DFT results

DFT (PBEsol) predicts that orthorhombic Al1 As1 In4 Sb4(100) in No. 44 (9.0 Å thick film) has a surface energy of 0.48 J/m².

PET-MAD-S 1.6 (machine-learned potential) gives the point defect Sb_{Sn} (site 3 of 3) in monoclinic ordered Sn0.25Si0.75 in No. 6 (on 1 of 6 sublattice sites) a substitution energy of 0.01 eV.